1. 4H-SiC (space group P63mc), Ir on Si's site: r2SCAN, against HSE06's band edges donor transition level below the conduction band minimum 1.22 eV, acceptor charge transition level referenced to the VBM 2.46 eV, ionization energy of the deepest defect level, measured from the nearer band edge 1.22 eV
2. (001) In7 La3 Pd4 surface (space group C2/m, no. 12): r2SCAN+rVV10 work function Φ 4.0 eV
3. (011) Cu2 Ge1 S3 surface (space group Imm2, no. 44): r²SCAN surface formation energy 0.5 J m-2
4. Pb1 Sb2 Te4 (space group R$\bar{3}$m, no. 166): r2SCAN+rVV10 formation enthalpy -0.2 eV per atom
5. (107) Ag4 Cu3 surface (space group I4/mmm, no. 139): r²SCAN surface formation energy 1.1 J m-2
6. hexagonal NbSi$_{2}$, B$_{\mathrm{i}}$ center: r²SCAN binding energy of a single interstitial B atom -1.03 eV, partial atomic volume of a single added B atom 4.8 Å³, ΔM$_{tot}$ of the cell on adding one B atom 0.00 μ_B
7. hollandite KV$_{4}$O$_{8}$: r²SCAN largest atomic magnetic moment 0.99 μ_B, saturation magnetisation μ_0M_s 0.41 T, unsigned degree of spin polarisation at E$_{F}$ 100 %, magnetic energy difference ΔE = E$_{other}$ − E$_{FM}$ (lowest-energy other order) 16 meV per magnetic atom
8. Al1 In1 O2 (space group Pbca, no. 61): HSE formation enthalpy -2.1 eV per atom
9. (10$\bar{1}$7) B2 Ni1 O6 Sn1 surface (space group R$\bar{3}$, no. 148): r²SCAN surface formation energy 1.2 J m-2
10. half-Heusler TmNiSb: r2SCAN+rVV10 D$_{calc}$ 9.61 g/cm^3, energy above the lowest-energy combination of other phases -120 meV per atom
11. Ba1 O6 Ta2 (space group Pbam, no. 55): HSE theoretical minimum direct band gap 5.08 eV, bandgap calculated with spin–orbit coupling (SOC) 4.45 eV [experiment: Ba1 O6 Ta2 (orthorhombic): band gap = 4.1 eV; Ba1 O6 Ta2 (tetragonal, P4/mbm): band gap = 3.8 eV]
12. Ni1 Si2 Th1 (space group Cmcm, no. 63): r²SCAN formation enthalpy -0.9 eV per atom